Q: What does WC give for Cu2CdSiS4 (I-42m)?
A: The average electron effective mass is 0.17 m0.

Task: estimate the HSE result for the (10-10) facet of InTeS2 (R-3m) (t_film = 10.9 Å) (remark: doubtful: it includes the strain energy of another functional's geometry).
Answer: specific surface energy 0.27 J/m2

Q: What does LDA give for the (0 1 0) facet of orthorhombic Cu2GeSe3 (t_film = 5.8 Å)?
A: The density of states within about 0.2 eV of the Fermi energy is 0.233 states/eV per atom.

Task: estimate the r²SCAN result for the (1 0 1) facet of Ta5Rh4Pd (P4/mmm) (t_film = 11.2 Å).
Answer: average nearest-neighbor distance 2.695 Å, film thickness (nucleus to nucleus) 10.41 Å and minimum atomic pair distance r_min 2.618 Å

Q: What does PET-MAD-S 1.6 (machine-learned potential) give for Y3CuAl5 (P-62m) (remark: without LO-TO splitting)?
A: The maximum zone-center phonon frequency (no LO-TO splitting) is 301 1/cm.

Q: What does optPBE-vdW give for the (1 0 0) facet of RbLi2F3 (I4/mmm) (t_film = 7.7 Å)?
A: The calculated minimum direct band gap is 5.409 eV.

Q: What does r2SCAN+D3(BJ)-ATM give for the (11-20) facet of La2RuAlO6 (R-3) (t_film = 11.1 Å) (remark: doubtful: it includes the strain energy of another functional's geometry)?
A: The specific surface energy is 1.50 J/m2.

Q: What does optPBE-vdW give for the (001) surface of ScIrO4 (P21/c) (7.0 Å film) (remark: doubtful: it includes the strain energy of another functional's geometry)?
A: The specific surface energy is 1.41 J/m2.